Simulation summary

Formula & Case & Method & Remark & Ni 2p3/2 core-level binding energy (CLBE, Fermi-level reference, aligned to one measured peak) [eV] \\
\hline
pristine NiSi(010) in the Pnma setting with b as the smallest lattice parameter & surface Ni atom (bonded to 4 Si, and to Cl of the adsorbate; 0.2 Å above the adsorbate-free surface's top heavy atom) beside reacted SiHCl3 (split into Cl2HSi (on Ni and Si) and Cl (on Si)), adsorption density 0.89 nm⁻² & RPBE ΔSCF on r2SCAN+rVV10 geometries & its lab check passed, but had no case like this; the thin slab distorts; the surface is metastable, as it has a lower form; its calibration, in a metal, may not carry over; other products may be lower & 852.79 \\